DFT results

| compound | symmetry | case | method | volume per atom [Å³ per atom] |
|---|---|---|---|---|
| tetragonal LuCo2As2 | I4/mmm | - | HSE03 | 15.3 |
| tetragonal AgBGeS4 | I-4 | - | r²SCAN | 20.0 |
| Lu3C2 | P-3m1 | - | HSE06 | 19.6 |
| rhombohedral LiF2H | R-3m | biaxial ε∥ = +4.5%, (11-20) plane | PET-OMAD-S (machine-learned potential) | 9.0 |